Computed values

Q: What does DFT-r2SCAN give for a (111)-oriented cubic MnV4Se8 surface (F-43m) (top layer V, then 3 Se)?
A: The work function is 4.2 eV.

Q: What does r2SCAN+U give for a (110)-oriented cubic perovskite rubidium nickel trifluoride surface (top layer a half-occupied layer of F, then RbNiF)?
A: The filled surface states above valence top is 0.60 eV, the empty surface states below conduction bottom is 0.17 eV and the tensile surface stress averaged over directions is 0.0 N/m.

Task: estimate the r2SCAN with HSE06 band edges result for the Ca vacancy in monoclinic Ca2Ge3O8 (C2/m).
Answer: unpaired electrons (charge +3) 1, unpaired electrons (charge +2) 2, unpaired electrons (charge -1) 1 and unpaired electrons (charge -2) 0.00

Q: What does DFT-r2SCAN give for a random substitutional alloy of FexTa1−xB (x = 0.5) (Cmcm)?
A: The energy of formation is -0.4 eV per atom.

Q: What does DFT-HSE06 give for the P-Si pair (P_C–Si_C) in diamond (carbon) (remark: the host may rearrange around P_C–Si_C(-3))?
A: The transition level above valence band (-1/-3) is 5.11 eV and the transition level below conduction band (-1/-3) is 0.20 eV.

Q: What does r2SCAN with HSE06 band edges give for Si vacancy in wollastonite (CaSiO3) (P-1) (site 2i at 0.23 0.55 0.32) (remark: further charges may be stable)?
A: The unpaired electrons (charge +2) is 0.00, the unpaired electrons (charge +1) is 1, the unpaired electrons (charge 0) is 2, the unpaired electrons (charge -1) is 1, the unpaired electrons (charge -2) is 0.00 and the unpaired electrons (charge -3) is 1.

Task: estimate the DFT-HSE06 result for a molybdenum–sulfur divacancy (V_Mo–V_S) in molybdenite (moly disulfide) (P6_3/mmc).
Answer: binding energy (positive if they attract) (Fermi level at the valence band's top) 2.24 eV and binding energy (positive if they attract) (between neutral defects) 2.24 eV

Q: What does r2SCAN with HSE06 band edges give for Sb on Ge's site in ilmenite-type MgGeO3 (R-3)?
A: The unpaired electrons (charge +1) is 0.00, the unpaired electrons (charge 0) is 1 and the unpaired electrons (charge -1) is 0.00.